Computed values

formula; space group; case; theory; remark; result
amorphous Al2O3 bearing 7.2 OH groups per square nanometer; -; "surface O atom (bonded to 3 Al; accepting an H bond from O; 2.9 Å below the adsorbate-free surface's top heavy atom) beside intact adsorbed GeCl4, coverage 0.90 per nm²"; r2SCAN+rVV10; "one small patch, and a learned potential made the glass; the surface is metastable, as it has a lower form; a bond of the surface opens"; "shortest O-Al bond distance 1.79 angstrom; max. O-Al bond distance 1.93 angstrom; H···A hydrogen-bond length (accepted from O) 1.54 angstrom"
NNb2; P-31m; Si_{Nb}; r²SCAN; -; "partial charge on silicon from Bader analysis -0.04 e; Si site moment, m(Si) 0.0 Bohr magnetons; Ω_rel -1.1 Å³; closest Si-N contact 1.95 angstrom"
amorphous In-Ga-Zn-O (In:Ga:Zn = 1:1:2); -; "Zn atom (bonded to 4 O; 3.00 Å from the defect) at an O vacancy holding two H (charge 0; as two H on metals; the missing O was bonded to 1 In and 3 Zn; nearest metals Zn at 1.8 Å, In at 2.1 Å, Zn at 2.1 Å, Zn at 2.6 Å and Zn at 3.5 Å)"; r²SCAN; "such values missed their lab check; a learned potential made the glass"; "C_Q(⁶⁷Zn) 24.8 MHz; electric-field-gradient (EFG) asymmetry η 0.70"
substrate-free Hf0.5Zr0.5O2 film with a thickness of 6 cation layers, cut parallel to the (010) plane of the polar Pca21 crystal; -; polar axis c, Hf and Zr in alternate planes, with 2 × (O added as a peroxide) on each face per 27 Å² cell; r2SCAN+rVV10; not checked against measurements; "mean bond distance from surface O to its 4 nearest-neighbor cations 2.18 angstrom; average q_Bader of surface O bound to 4 cations -1.34 e; mean bond length of peroxide O bound to 1 cation (at the surface) 1.97 Å; mean Bader charge of peroxide O bound to 1 cation (at the surface) -0.59 e; mean bond length of peroxide O bound to 2 cations (at the surface) 2.14 Å; mean Bader charge of peroxide O bound to 2 cations (at the surface) -0.65 e"
InMe2Cl adsorbed on bare Cu(111); -; coverage 1.14 per nm², reacted: split into InCH3 (on Cu), CH3 (on Cu) and Cl (on Cu), 1 In-C and 1 In-Cl bonds opened; r2SCAN+rVV10; -; Ec^nl contribution to E_ads -0.59 eV
first transition state in the aqueous cleavage of the Si-N bond of Si(NH2)2(OH)-NHSiH3 (a cluster model of silicon nitride) by acetic acid; -; "3 further explicit waters, etchant at 1 mol/L, associative path; at this point: Si-O forms"; B3LYP-D4/C-PCM; -; "interatomic distance r(Si-N) for the bond to the departing group 1.713 angstrom; imaginary frequency (absolute value) 130 1/cm; d(Si–O) of the forming bond 2.373 angstrom; angle between the forming bond and the leaving-group bond 84 degrees"
MnP-type NiSi; Pnma; Pd–vacancy pair moving on the Ni sublattice, path: the lowest for long-range travel; PBEsol; not checked against measurements; migration energy 2.55 eV
CoSi2; Fm-3m; random substitution of cobalt by silicon, 12.1 per 100 lattice sites, or 36% of the Co sites; PBEsol; a cell changed shape, which a film might not allow; "crystallographic density Dx 4.18 g cm⁻³; volume dilatation referred to a perfect lattice of as many sites (uncertain by no less than 0.5 percentage points) 10.0 %"
a-Si3N4 with 4.3 NH2/nm² and 4.3 NH/nm²; -; "reaction N-H* + Hf(MeCp)2Me(OMe) → N-Hf(MeCp)2(OMe)* + CH4 (Hf(MeCp)2Me(OMe) = methoxo(methyl)bis(methylcyclopentadienyl)hafnium) at a full inhibitor layer of acetic acid (bound by AcOH + NH2* → C2H3O2* + NH3; 4.3 per nm²), less one molecule per cell,, 1.16 nm² cell, gas at 10 Pa"; transition-state theory on optB88-vdW//r2SCAN+rVV10; "not checked against measurements; a spectator ligand has slipped on or left its metal; its edge-sharing tetrahedra may be unusually reactive; one patch of a glass that a learned potential made; the slab has a lower form; with estimated vibrations"; "log10 of the site-normalised net rate (s⁻¹) at 150 °C, parallel reactions not considered -14.7; log10 of the site-normalised net rate (s⁻¹) at 250 °C, parallel reactions not considered -12.6; log10 of the site-normalised net rate (s⁻¹) at 350 °C, parallel reactions not considered -11.3"
interstitial oxygen in amorphous indium gallium oxide (In:Ga = 2:1); -; charge -2, as an oxide ion, with O bonded to Ga at 1.88 Å, In at 2.05 Å, In at 2.10 Å; r²SCAN; a learned potential made the glass; "highest local vibrational mode frequency of the defect (harmonic, frozen host) 669 1/cm; net Bader charge of that oxygen atom -1.32 e"
Hf-alloyed RP Sr2TiO4 (1 Ti → Hf per 4 f.u.); -; stress-free, space group P4/m, the ideal Ruddlesden-Popper cell's axes a ≤ b; PBEsol on r2SCAN+rVV10 geometries; not checked against measurements; "site-averaged aa component of the Ti Born effective charge tensor 6.74 e; mean titanium dynamical effective charge along the b axis 6.74 e; mean titanium Born dynamical charge along c 5.16 e; site-averaged aa component of the O Born effective charge tensor -2.84 e; mean oxygen dynamical effective charge along the b axis -2.84 e; mean oxygen Born dynamical charge along c -2.64 e"
gas-phase reaction SiEtF3 → SiHF3 + C2H4; -; -; PBE0-D3(BJ); not checked against measurements; "heat of reaction at 298 K (ΔH, negative if exothermic) 158.8 kJ mol⁻¹; entropy change of the reaction at 298 K and 1 bar 144 J/(mol K)"
InGaZnO4 (amorphous, low density, 5.24 g/cm³); -; "O atom (bonded to 2 In and 2 Zn; 2.68 Å from the defect) at an O vacancy holding one H (charge -1; as H on metal; the missing O was bonded to 1 In, 1 Ga and 1 Zn; nearest metals In at 1.5 Å, Ga at 1.7 Å, Zn at 1.9 Å, Zn at 3.4 Å and Zn at 3.4 Å)"; HSE06 on r2SCAN geometries; "such values missed their lab check; a learned potential made the glass; metals trap two of the electrons, and in HSE06 such forms are almost never as stable as charge +1"; nuclear quadrupole coupling constant C_Q of ¹⁷O 1.83 MHz
In2O3 (Ia-3) with Cl on 2.08% of the O sites (9.5×10²⁰ cm⁻³); -; periodic array of neutral dopants, at the undoped r2SCAN lattice, no spin-orbit coupling; TASK on r2SCAN geometries; not checked against measurements; "VBM shift upon doping, with host-core alignment -0.034 eV; unfolded spectral weight of the valence band maximum 97 %; chlorine character of the valence band edge 0.5 %; change in CBM energy due to doping, with the host atom cores as reference -0.058 eV; fraction of spectral weight preserved at the conduction band edge 98 %; CBM weight on Cl 0.9 %"
the gas-phase dissociative electron attachment e⁻ + Si(OMe)2 → Si(OMe)⁻ + OCH3; -; -; r2SCAN-D4//ωB97X-D3(BJ); not checked against measurements; thermochemical threshold Eth(0 K) 3.89 eV
second intermediate in the aqueous cleavage of the Si-H bond of Si-H on the dimer of a nine-atom cage cut from Si(100) and capped with H (a cluster model of silicon) by OH⁻; -; "3 further explicit waters, etchant at 1 mol/L, associative path; at this point: with the bond broken and a new group on the center"; B3LYP-D4/C-PCM; -; "interatomic distance r(Si-H) for the bond to the departing group 3.410 angstrom; new Si–O bond length 1.654 angstrom; angle between the newly formed bond and the leaving-group bond 37 degrees"
cyclo[CH2CH2CH2CH2CH] adsorbed on Al/Rh-terminated RhAl(110); -; -; RPBE//rev-vdW-DF2; the same calculation in rev-vdW-DF2 missed its lab check; formation energy w.r.t. CH4(g) + H2(g) 5.44 eV
gas-phase reaction Ga(NMe2)(OiPr)2 → Ga(NMe2)(OiPr) + OiPr; -; -; a collision-limit estimate on CCSD(T)//PBE0-D3(BJ); not checked against measurements; "upper-limit estimate of log10(k∞ / s⁻¹) at T = 200 °C -23.0; upper-limit estimate of log10(k∞ / s⁻¹) at T = 300 °C -15.5; upper-limit estimate of log10(k∞ / s⁻¹) at T = 400 °C -10.2"
reaction HMe-amd* → Me-amd* + H* on Al/Ir-terminated IrAl(110); -; HMe-amd: N,N'-dimethylacetamidine, Me-amd: N,N'-dimethylacetamidinate; RPBE//rev-vdW-DF2; -; "activation energy from the adsorbed reactant 0.19 eV; energy of the activated complex relative to the reactant in the gas phase 0.11 eV"
zinc-blende GaP; F-43m; As_{P}, neutral, 1e20 defects/cm³; HSE06 (partly with r2SCAN force constants) + T-matrix and Boltzmann transport; the same calculation in r2SCAN missed its lab check; "mean phonon-defect scattering rate τ⁻¹ at 0.5 THz from the force-constant perturbation VK alone 9.6e-05 ns⁻¹; mean phonon-defect scattering rate τ⁻¹ at 1 THz from the force-constant perturbation VK alone 0.0018 ns⁻¹; mean phonon-defect scattering rate τ⁻¹ at 1.5 THz from the force-constant perturbation VK alone 0.014 ns⁻¹; mean phonon-defect scattering rate τ⁻¹ at 2 THz from the force-constant perturbation VK alone 0.077 ns⁻¹; mean phonon-defect scattering rate τ⁻¹ at 3 THz from the force-constant perturbation VK alone 2.7 ns⁻¹"
anatase (O2Ti); -; W_{i}; HSE06; "a lower state may be missing; spin-orbit coupling matters here, and is left out; less sure for a partly filled d or f shell; an unsure finite-size correction; the host's gap is unsure; this method missed its lab check"; "ε(+4/+6) − Ev 2.84 eV; Ec − ε(+4/+6) 0.85 eV"
single Mo adatom on Ta(110) with Pd in a quarter of its top layer; -; -; r2SCAN+rVV10; the added element's arrangement is assumed; "nearest Ta neighbor distance in the transition-state geometry of the most favorable hop 2.39 angstrom; perpendicular height at the transition state for the most favourable hop, referenced to the clean surface's highest atom 1.85 angstrom; q_Bader(TS), lowest-barrier hop -0.31 e; absolute value of the Hirshfeld-projected spin moment on the adatom, easiest-hop TS 1.27 Bohr magnetons"
α-cristobalite SiO2(101) with 4.9 single silanols per nm²; -; "reaction O-Ta(NMe2)4* + H → O-Ta(NMe2)3* + HNMe2 (ligand's removal by a hydrogen atom; following O-H* + Ta(NMe2)5 → O-Ta(NMe2)4* + HNMe2; the grafted Ta is bonded to one O of the surface), 1.63 nm² cell"; HSE06-D3(BJ)//r2SCAN+rVV10; not checked against measurements; apparent barrier referenced to separated reactants -0.37 eV
wurtzite CdS; -; Ru_{i}; G0W0@r2SCAN + r2SCAN+rVV10 relaxation energies; "a lower state may be missing; less sure for a partly filled d or f shell; a charge may not be stable; an unsure finite-size correction; not converged with the cell's size; not checked against measurements"; ε(+2/+3) − Ev 0.22 eV